r2SCAN predicts that Mg3S2Se [P-4m2] has a formation energy of -1.59 eV/atom.
PBEsol gives TaNb4Ru5 [P2/m] (+0.8% uniaxial strain along [001]) a density of states within about 0.2 eV of the Fermi level of 0.659 states/eV per atom and a uniaxial stress, positive in tension of 1.984 GPa.
HSE06 predicts that AlB₂P₂Sb [P3m1] has a computed band gap of 1.05 eV.
BLYP predicts that Zn₄AuAgZr₂ [Amm2] (remark: doubtful: it includes the strain energy of another functional's geometry) has a formation energy of -0.23 eV/atom.
PBEsol gives ordered LaTa₀.₅Nb₀.₅N₂O [Pm] a shear modulus (Hill average) of 90.34 GPa, a Young's modulus (Hill average) of 231.3 GPa, a Poisson's ratio (Hill average) of 0.281, a longitudinal speed of sound in a polycrystal of 6.046 km/s and a transverse speed of sound in a polycrystal of 3.340 km/s.
HSE06 gives GaTa₂C [R-3m] a volume of 14.4 Å³/atom.
PBEsol predicts that Pt7Ni4 [P-1] has a net magnetic moment of 0.42 μB/atom.
r2SCAN gives BiSnCu₂ [P3m1] a lattice constant a of 4.250 Å, a lattice constant c of 20.48 Å, a density of 9.429 g/cm³ and a mean distance to the nearest neighbour of 2.640 Å.
PET-OMat-S (machine-learned potential) gives ordered YSc₀.₅In₀.₅N₂ [Fmmm] a shear modulus (Hill average) of 103.0 GPa, a Young's modulus (Hill average) of 255.2 GPa, a highest zone-centre vibration of the computed cell of 548.9 cm⁻¹, an energy relative to the Pmmm order of -15.82 meV/atom, a Poisson's ratio (Hill average) of 0.239 and a longitudinal speed of sound in a polycrystal of 7.054 km/s.
B3LYP predicts that strontium trisulfide (SrS₃) [Aea2] (-1.2% equibiaxial strain in (001)) has a computed band gap of 2.63 eV.
optB86b-vdW gives InIrZrMg [F-43m] a bulk modulus of 137 GPa.
r2SCAN+D3(BJ) predicts that ordered CdSn₀.₅Ge₀.₅S₃ [R3] has a mean electron effective mass of 0.10 m_e.
rVV10 predicts that IAtCl₂ [P-1] has a volume of 34.9 Å³/atom.
evGW0@PBEsol predicts that Pb3CdSe4 [Amm2] (at 2 GPa) (remark: doubtful) has an extinction coefficient at 589 nm of 1.537.
r2SCAN predicts that Ti2InGe [P4/mmm] has a formation energy of -0.37 eV/atom.
WC predicts that In5GaS8 [I-4] (remark: doubtful: it includes the strain energy of another functional's geometry) has a formation energy of -0.55 eV/atom.
r2SCAN gives ordered Sn₀.₂₅Si₀.₇₅ [P-4m2] an elastic Debye temperature of 442.1 K.
GW (G0W0@r2SCAN) predicts that MgLa2Te4 [R-3m] has a computed smallest direct gap of 2.735 eV.
WC gives Si [C2/m] (+3.6% biaxial strain in the (010) plane) a hole mass (harmonic mean over directions) of 0.264 m_e. As measured, unstrained Si (phase not stated) has a hole mass of 0.16 m_e (smallest effective mass).
PBEsol gives ZrSc₂Sr₃O₉ [P-3m1] a formation energy of -3.03 eV/atom.
BEEF-vdW gives InCu₆Pt [P-6m2] (pressure: 7.5 GPa) a density of states within about 0.2 eV of the Fermi level of 0.336 states/eV per atom.
HSE06 predicts that ordered GaSe₀.₅S₀.₅ [P2/m] (remark: doubtful) has a mean electron effective mass of 0.42 m_e.
v2-sregTM gives In₂ZnAg [R-3m] (remark: doubtful) a mean Fermi velocity of 9.387 10⁵ m/s.
HSE06+D3(BJ) predicts that AsSeF [P21] has a lowest optical phonon at the zone centre (negative if imaginary) of 64.82 cm⁻¹.